| Formula | Case | Theory | Si-O WBO (bond to leaving group) | IAO charge on the central Si atom [e] | IAO atomic charge on the departing O atom [e] |
|---|---|---|---|---|---|
| third transition state in the aqueous cleavage of the Si-O bond of Si(OH)3-OSi(OH)3 (a cluster model of SiO2) by water (helped by acetic acid) | 3 further explicit waters, etchant at 1 mol/L, associative path; at this point: Si-O breaks | ωB97M-V/SMD//B3LYP-D4 | 0.21 | 1.91 | -0.86 |